{"compound": "PtSSe/W0.25Mo0.75Te2 van der Waals heterostructure", "method": "HSE06 with r²SCAN's spin-orbit shift", "theoretical lower sheet's gap [eV]": 1.328, "theoretical upper sheet's gap [eV]": 2.111}